DFT results

1. the gas-phase oxygen transfer Ir(EtCp)(CO) + N2O → IrO(EtCp)(CO) + N2: ωB97M-V//ωB97X-D3(BJ) (remark: this method missed its lab check on activation energies; strong spin-orbit coupling is left out; a far lower saddle may exist) enthalpy change at 298 K from the separated reactants to the singlet activated complex of step 2 of 2 -25.1 kJ mol⁻¹
2. gas-phase insertion pathway from HfF4 + SiHCl to Hf(SiHClF)F3: ωB97M-V//ωB97X-D3(BJ) (remark: this method missed its lab check on activation energies) enthalpy change at 298 K from the separated reactants to the singlet activated complex of step 2 of 2 -73.3 kJ mol⁻¹
3. the gas-phase addition Ta((CH3)3CN)(N(CH3)2)3 + BCl3 → Ta(BCl2NC(CH3)3)(N(CH3)2)3Cl: ωB97M-V//ωB97X-D3(BJ) (remark: not checked against measurements; a lower saddle may exist) enthalpy change at 298 K from the separated reactants to the singlet activated complex of step 1 of 2 -11.4 kJ mol⁻¹
4. the gas-phase reaction Si(OCH3)3(CH2CH2CH3) + Si(OH)(OSiH3)3 → Si(OH)(OCH3)2(CH2CH2CH3) + Si(OCH3)(OSiH3)3, second reactant: a molecular model of a lone silanol; surface modeled: silica: r²SCAN-D4//ωB97X-D3(BJ) (remark: not checked against measurements; one step's saddle wasn't found in DFT) enthalpy change at 298 K from the separated reactants to the singlet activated complex of step 1 of 2 53.9 kJ mol⁻¹
5. ligand redistribution HfCl4(g) + In(CH3)3(g) → Hf(CH3)Cl3(g) + In(CH3)2Cl(g): PBE0-D3(BJ)//ωB97X-D3(BJ) (remark: not checked against measurements) enthalpy change at 298 K from the separated reactants to the singlet activated complex of step 2 of 2 -22.5 kJ mol⁻¹
6. gas-phase ligand exchange MoO2(acac)2 + SiH3N(CH3)2 → MoO2(N(CH3)2)(acac) + SiH3OC(CH3)(CHC(CH3)(O)), acac: acetylacetonate: PW6B95-D3(BJ)//ωB97X-D3(BJ) (remark: not checked against measurements) enthalpy change at 298 K from the separated reactants to the singlet activated complex of step 2 of 2 16.6 kJ mol⁻¹
7. the gas-phase protolysis W(NH2)2Cl4 + NH3 → W(NH2)3Cl3 + HCl: r²SCAN-D4//ωB97X-D3(BJ) (remark: the same calculation in ωB97M-V missed its lab check on activation energies) enthalpy change at 298 K from the separated reactants to the singlet activated complex of step 2 of 2 -4.9 kJ mol⁻¹
8. O-atom transfer Ir(CH2CHCH2)(CO)3(g) + N2O(g) → IrO(CH2CHCH2)(CO)3(g) + N2(g): PW6B95-D3(BJ)//ωB97X-D3(BJ) (remark: the same calculation in ωB97M-V missed its lab check on activation energies; a far lower saddle may exist) enthalpy change at 298 K from the separated reactants to the singlet activated complex of step 1 of 2 184.1 kJ mol⁻¹
9. gas-phase reaction of (acac)Ir(cod) with SiHCl3 to form Ir(SiCl3)(cod) and enolic acetylacetone, Hacac: acetylacetone (enol), acac: acetylacetonate, cod: 1,5-cyclooctadiene: PBE0-D3(BJ)//ωB97X-D3(BJ) (remark: not checked against measurements) enthalpy change at 298 K from the separated reactants to the singlet activated complex of step 2 of 2 20.0 kJ mol⁻¹
10. the gas-phase ligand exchange MoCp2Cl2 + AlH3 → MoHCpCl2 + AlH2Cp: PW6B95-D3(BJ)//ωB97X-D3(BJ) (remark: not checked against measurements; a lower saddle may exist) enthalpy of the transition state at 298 K relative to the separated reactants for step 2 of 2 on the triplet pathway 2.2 kJ mol⁻¹
11. the gas-phase protolysis PtHF5 + H2 → PtH2F4 + HF: PW6B95-D3(BJ)//ωB97X-D3(BJ) (remark: the same calculation in ωB97M-V missed its lab check on activation energies; DFT didn't confirm the whole path; a species has a lower, rearranged form; strong spin-orbit coupling is left out) enthalpy of the transition state at 298 K relative to the separated reactants for step 2 of 2 on the triplet pathway -116.3 kJ mol⁻¹
12. PtF6 + HI → PtF5I + HF (gas-phase protonolysis): PBE0-D3(BJ)//ωB97X-D3(BJ) (remark: the same calculation in ωB97M-V missed its lab check on activation energies; one step's saddle wasn't found in DFT; strong spin-orbit coupling is left out) enthalpy of the transition state at 298 K relative to the separated reactants for step 2 of 2 on the triplet pathway -141.8 kJ mol⁻¹
13. the gas-phase ligand exchange Ta(N(CH3)2)5 + BH3 → TaH(N(CH3)2)4 + BH2N(CH3)2: PW6B95-D3(BJ)//ωB97X-D3(BJ) (remark: not checked against measurements) enthalpy change at 298 K from the separated reactants to the singlet activated complex of step 2 of 2 -111.5 kJ mol⁻¹
14. gas-phase ligand transfer Mo(N(CH3)2)4 + SiH2I2 -> Mo(N(CH3)2)3I + SiH2IN(CH3)2: PW6B95-D3(BJ)//ωB97X-D3(BJ) (remark: not checked against measurements; part of the path wasn't followed, so the barrier may be higher; one step's saddle wasn't found in DFT) enthalpy change at 298 K from the separated reactants to the singlet activated complex of step 2 of 2 -2.4 kJ mol⁻¹
15. gas-phase ligand substitution of Hf(CH3O)4 with SiH3N(CH3)2, giving Hf(N(CH3)2)(CH3O)3 and releasing SiH3OCH3: ωB97M-V//ωB97X-D3(BJ) (remark: not checked against measurements; the saddle lies below the separated products; part of the path wasn't followed, so the barrier may be higher) relative enthalpy ΔH of the singlet TS at 298 K (separated reactants as zero) 20.7 kJ mol⁻¹
16. ligand redistribution WH2(O)F2(g) + BH3(g) → WH3(O)F(g) + BH2F(g): r²SCAN-D4//ωB97X-D3(BJ) (remark: not checked against measurements) enthalpy change at 298 K from the separated reactants to the singlet activated complex of step 2 of 2 -99.6 kJ mol⁻¹